## hexagonal Na3P (P63/mmc), (0001) surface, 4.4 Å film
PET-MAD-S 1.6 (machine-learned potential) results
surface energy γ: 0.37 J m-2